{"compound": "4H-SiC(0001), otherwise H-terminated", "system": "reaction SiH2(g) → SiH2* (addition to dangling bonds; the Si atom bridges the two sites) at two neighbouring top atoms (bare Si and bare Si), A = 0.98 nm² per surface cell", "method": "RPBE//r2SCAN+rVV10", "remark": "not checked against measurements; a structure isn't fully relaxed; its electronic state is in doubt", "overall reaction energy, from the separated reactants to the product [eV]": -3.69}
{"compound": "interstitial H at the (113) twin boundary of C54-TiSi2", "system": "solute loading 1.4 atoms nm⁻², a the shortest axis, c the longest", "method": "RPBE", "remark": "not checked against measurements", "lowest segregation energy relative to the same kind of site in bulk TiSi2 (negative if bound) [eV]": -0.57}
{"compound": "amorphous hydrogenated silicon carbonitride (a-SiCN:H) containing 39 at.% hydrogen (Si36N22C28H54 model)", "system": "reaction Si-N + H2O → Si-OH + H-N of one molecule with one Si-N bond, one site chosen for a low TS energy: bond length 1.75 Å, Si under attack bound to 1 H and 3 N, departing N bound to 3 Si at 113° and 122° from the bond", "method": "r2SCAN on r2SCAN+rVV10 geometries", "remark": "the same calculation in r2SCAN+rVV10 missed its lab check on reaction energies; the glass is a bond-switching model", "reaction energy ΔE referenced to the isolated molecule and the bare glass, negative if favorable [eV]": -0.06}
{"compound": "CoSi", "space_group": "P213", "system": "interstitial C", "method": "r2SCAN meta-GGA", "relaxation volume in a 216-site supercell [Å³]": 11.2, "separation between the defect atom and its nearest Si neighbour [Å]": 1.74, "Bader charge on the C point-defect atom [e]": -2.06}
{"compound": "the gas-phase dissociation SiEt3⁺ → SiEt2⁺ + C2H5", "method": "ωB97M-V//ωB97X-D3(BJ)", "remark": "not checked against measurements", "E_diss at 0 K [eV]": 4.09}
{"compound": "As + Xe system (two neutral atoms in free space)", "system": "lowest state identified, spin-unrestricted SCF", "method": "scalar-relativistic CCSD(T)", "remark": "unlike r2SCAN's", "2M_S at R = 2.6 Å": 1}
{"compound": "pristine MgO(100)", "system": "N atom (bonded to 2 C and Ti, and to Mg of the surface; N-C 1.46 Å, N-Ti 1.96 Å, N-surface Mg 2.36 Å) of intact adsorbed Ti(NMe2)4, surface coverage 0.71 nm⁻²", "method": "HSE06 ΔSCF on r2SCAN+rVV10 geometries", "remark": "its lab check passed, but had no case like this", "N 1s XPS peak position on a binding-energy scale zeroed at the adsorbate-free surface's vacuum level and calibrated with one measured line [eV]": 402.81}
{"compound": "the gas-phase dissociative ionization e⁻ + AlHBr2 → AlBr2 + H⁺ + 2 e⁻", "method": "ωB97M-V//ωB97X-D3(BJ)", "remark": "not checked against measurements", "Eth (thermochemical, 0 K) [eV]": 16.98}